Simulation summary

With r2SCAN+U shifted to the HSE06 gap, we obtain for TlIn2WF8 [C2/m, no. 12] a 589 nm refractive index for polarization 7° off the c-axis of 0.68, a refractive index for 589 nm light polarised parallel to the b-axis of 1.81 and a refractive index at 589 nm nearly normal to the bc plane of 1.91.

Calculations on Ba6Co6O16F [Cm, no. 8] with r2SCAN+U shifted to the HSE06 gap yield a refractive index for 589 nm light polarised at an angle of 5° to the a-axis of 2.49, a refractive index for 589 nm light polarised parallel to the b-axis of 2.56 and a n (λ = 589 nm, E nearly ⊥ ab) of 2.72.

With r2SCAN+rVV10 shifted to the HSE06 gap, we obtain for Ba2CeAg2S5 [C2/m] a refractive index for 589 nm light polarised at an angle of 19° to the a-axis of 2.67, a refractive index for 589 nm light polarised parallel to the b-axis of 2.75 and a 589 nm refractive index for polarization 47° off the c-axis of 2.95.

Calculations on GaPO3S [P1] with r2SCAN shifted to the HSE06 gap yield a RI at 589 nm (vibration direction 27° from b) of 1.67, a refractive index for 589 nm light polarised at an angle of 3° to the a-axis of 1.76 and a n (λ = 589 nm, E nearly ⊥ ab) of 1.88.